Calculated properties

Cl randomly substituted for Si in NiSi (nickel silicide) (#62) (c = 12.0/100 per lattice site, or 24% relative to Si sites only) was studied in GGA-PBEsol (remark: a cell changed shape, which a film might not allow), where its typical distance from Cl to the nearest Cl equals 3.10 Å, its typical distance from Cl to the nearest Si equals 2.98 Å, its typical distance from Cl to the nearest Ni equals 2.24 Å, its typical distance from Si to the nearest Si equals 2.64 Å, its typical distance from Si to the nearest Ni equals 2.25 Å and its typical distance from Ni to the nearest Ni equals 2.58 Å.